Simulation summary

gaseous Cr(OAc)3⁺, triplet, cation of: tris(acetato)chromium | ωB97X-D3(BJ) | Hirshfeld charge on Cr 0.80 e | least positive Hirshfeld charge on one acetato ligand 0.05 e | most positive Hirshfeld charge on one acetato ligand 0.07 e | net Hirshfeld spin population at the Cr site 2.03 | lowest Hirshfeld spin population on one acetato ligand -0.04 | highest Hirshfeld spin population on one acetato ligand 0.04